Simulation summary

The reaction MoO2Br* + H2 → MoHO2* + HBr on amorphous HfO2 with an OH density of 6.7 per nm², holding the product of O-H* + MoO2Br2 → O-MoO2Br* + HBr (1.19 nm² cell) was studied in optB88-vdW//r2SCAN+rVV10 (remark: not checked against measurements; one patch of a glass that a learned potential made), where its activation energy Ea referenced to the adsorbed state equals 1.18 eV, its apparent barrier (transition state vs. separated reactants) equals 1.04 eV, its reaction energy to the adsorbed products, relative to the separated reactants equals 0.99 eV, its reaction energy from the separated reactants to the separated products equals 1.44 eV and its by-product desorption energy equals 0.45 eV.

The reaction C2H5S* → C2H4 + S* + H* at a full inhibitor layer of diethyl sulfide (bound by Et2S → C2H5S* + C2H5*; 2.2 per nm²) on clean (100) surface of TiN (1.78 nm² cell) was studied in rev-vdW-DF2//r2SCAN+rVV10 (remark: r2SCAN+rVV10 missed its lab check on layers' densities and losses), where its activation energy barrier equals 1.89 eV, its ΔE_rxn (adsorbed products) equals 1.50 eV, its ΔEr (gaseous product desorbed) equals 1.86 eV and its by-product desorption energy equals 0.36 eV.

Within ωB97M-V//r2SCAN+rVV10, the reaction Si-H* + Si3H8 → Si-SiH2(SiH3)* + SiH4 on H/Si(110) (1 H on each first-layer Si) (1.25 nm² cell) (remark: r2SCAN+rVV10 missed its lab check on barriers) is found to have an activation energy Ea referenced to the adsorbed state of 2.77 eV and an apparent barrier (transition state vs. separated reactants) of 2.33 eV.

Within optB88-vdW//r2SCAN+rVV10, the reaction Cl* + Hf(MeCp)2Me(OMe) → OMe* + Hf(MeCp)2MeCl (Hf(MeCp)2Me(OMe) = methoxo(methyl)bis(methylcyclopentadienyl)hafnium) on alpha-cristobalite SiO2(101) with a surface Cl concentration of 4.9 atoms nm⁻² (1.63 nm² cell) (remark: r2SCAN+rVV10 missed its lab check on barriers; a higher saddle may lie on the way; an unconfirmed saddle) is found to have an activation energy Ea referenced to the adsorbed state of 0.87 eV and an apparent barrier (transition state vs. separated reactants) of 0.00 eV.